- monoclinic Ca3Pd7Si4 (calcium palladium silicide) (C2/m): r2SCAN bulk modulus K 113 GPa
- orthorhombic CuAuS (copper gold sulfide) (Cmcm): HSE06 magnetic moment per atom 0.0 μ_B/atom